DFT results

formula	symmetry	theory	remark	result
SrTiV2O8	No. 164	HSE06	-	formation energy -2.83 eV per atom
Y4Sc	I4/m	PET-MAD-S 1.6 (machine-learned potential)	-	formation energy 0.08 eV per atom
NaC2N2Br	C2/m	r2SCAN	-	electron effective mass m* 1.93 m_e
PbGe3Te8	No. 89	r2SCAN+SOC	doubtful: it includes the strain energy of another functional's geometry	PbTe2–GeTe2 mixing energy (I4/mcm endmembers as reference) 8.036 meV per atom